| compound | space group | theory | remark | result |
|---|---|---|---|---|
| Hg<sub>4</sub>Zr<sub>3</sub>Sc<sub>2</sub>B<sub>8</sub> | P-3m1 | r²SCAN | - | mean surface energy of the equilibrium shape 0.81 J/m²; share of the equilibrium shape on its main form of face 72 %; flatness of the equilibrium shape 5.28; elongation of the equilibrium shape 1 |
| Ga<sub>7</sub>Rb<sub>2</sub>Te | R-3m | r2SCAN+rVV10 | - | mean surface energy of the equilibrium shape 0.28 J/m²; share of the equilibrium shape on its main form of face 61 %; flatness of the equilibrium shape 2.83; elongation of the equilibrium shape 1; sphericity of the equilibrium shape 0.74; formation energy of a 5 nm particle -0.266 eV per atom |
| RbSeS | P-1 | r2SCAN+rVV10 | - | mean surface energy of the equilibrium shape 0.21 J/m²; share of the equilibrium shape on its main form of face 28 %; flatness of the equilibrium shape 1.01; elongation of the equilibrium shape 1.3; sphericity of the equilibrium shape 0.90; formation energy of a 5 nm particle -0.728 eV per atom |
| Nb5Tl2Te2 | I4/mmm | PBEsol | - | mean surface energy of the equilibrium shape 0.42 J/m²; share of the equilibrium shape on its main form of face 71 %; flatness of the equilibrium shape 4.8; elongation of the equilibrium shape 1; formation energy of a 5 nm particle -0.044 eV per atom |
| ordered Ta<sub>4</sub>Se<sub>3.5</sub>S<sub>3.5</sub> | R3 | r2SCAN+rVV10 | with most of the surface rearranged | mean surface energy of the equilibrium shape 0.94 J/m²; share of the equilibrium shape on its main form of face 25 %; flatness of the equilibrium shape 1.65; elongation of the equilibrium shape 1; sphericity of the equilibrium shape 0.91; formation energy of a 5 nm particle -0.923 eV per atom |
| Sn<sub>2</sub>In<sub>2</sub>Ba<sub>3</sub>Br<sub>2</sub> | P6<sub>3</sub>/mmc | r2SCAN+rVV10 | - | mean surface energy of the equilibrium shape 0.34 J/m²; share of the equilibrium shape on its main form of face 59 %; flatness of the equilibrium shape 3.26; elongation of the equilibrium shape 1; sphericity of the equilibrium shape 0.74; formation energy of a 5 nm particle -1.168 eV per atom |
| cubic WNa<sub>2</sub>O<sub>4</sub> | - | r²SCAN | - | mean surface energy of the equilibrium shape 0.58 J/m²; flatness of the equilibrium shape 1; elongation of the equilibrium shape 1; sphericity of the equilibrium shape 0.92; formation energy of a 5 nm particle -2.276 eV per atom |
| Hf<sub>5</sub>Y<sub>2</sub>La<sub>3</sub>N<sub>10</sub> | C2/m | r²SCAN | - | mean surface energy of the equilibrium shape 1.15 J/m²; share of the equilibrium shape on its main form of face 65 %; flatness of the equilibrium shape 1.07; elongation of the equilibrium shape 1.04; sphericity of the equilibrium shape 0.80; formation energy of a 5 nm particle -1.691 eV per atom |